Calculated properties

Crystal  Space group  Case  Functional  Result
PtCoNi2Si8  R-3m  at 6 GPa  DFT (r2SCAN)  volume 13 Å³/atom
YBiO₂Te  P2₁/m  at the lattice parameters of LaBiO₂Te  hybrid DFT (HSE06)  onset of strong absorption (10 per μm) 2.900 eV; reflectance at 589 nm 28.71 %; refractive index at 589 nm 3.309; extinction coefficient at 589 nm 0.000; refractive index at 193 nm 1.630; extinction coefficient at 193 nm 1.839
InAl₃P₃As  P3m1  -  DFT (r2SCAN)  bulk modulus 81 GPa
Heusler VCo₂Ga  -  -  PET-OMat-S (machine-learned potential)  shear modulus (Hill average) 111.2 GPa; Young's modulus (Hill average) 280.9 GPa; elastic constant C11 338.1 GPa; elastic constant C12 128.4 GPa; elastic constant C44 115.5 GPa; Poisson's ratio (Hill average) 0.264
LuVN₂  P6₃/mmc  -  DFT (r2SCAN)  density 9.895 g/cm³; mean distance to the nearest neighbour 2.172 Å; lattice constant a 3.057 Å; lattice constant c 10.53 Å; mean distance from the V site to its 6 nearest neighbours 2.140 Å
BaLuAgS₂Te  Cmcm  -  hybrid DFT (HSE06)  computed smallest direct gap 1.578 eV
Hf₂Mn₄Al₃  P3̄m1  ferromagnetic  WC  formation energy -0.3 eV/atom
Nb₁₀Si₇  P3̄1m  -  PET-OMat-S (machine-learned potential)  shear modulus (Hill average) 101.7 GPa; Young's modulus (Hill average) 257.0 GPa; elastic constant C11 336.4 GPa; elastic constant C12 116.3 GPa; elastic constant C13 97.79 GPa; elastic constant C33 338.1 GPa
TiNi₃  Fm3̄m  -  TPSS  density of states within about 0.2 eV of the Fermi level 0.837 states/eV per atom; mean Fermi velocity 2.634 10⁵ m/s
MgSiCo₂  Fm3̄m  -  DFT (PBEsol)  density of states within about 0.2 eV of the Fermi level 0.544 states/eV per atom; mean Fermi velocity 2.801 10⁵ m/s; shear modulus (Hill average) 97.27 GPa; Young's modulus (Hill average) 248.2 GPa; elastic constant C11 289.1 GPa; elastic constant C12 132.2 GPa
Ba₃GaAlSn₂  Imm2  -  HISS+SOC  density of states within about 0.2 eV of the Fermi level 0.269 states/eV per atom
Al₅N₂P₂Sb  I4̄m2  -  DFT (r2SCAN)  volume 17 Å³/atom